Calculated properties

[AM05] MnFe4Ni3 (Pmm2, no. 25) (remark: doubtful: it includes the strain energy of another functional's geometry): formation enthalpy = 0.0 eV atom⁻¹